First-principles data

HSE06 run on Bi2Cu5B4O14 in #2 finished: calculated minimum direct energy gap = 3.69 eV, calculated band-gap energy (incl. SOC) = 3.58 eV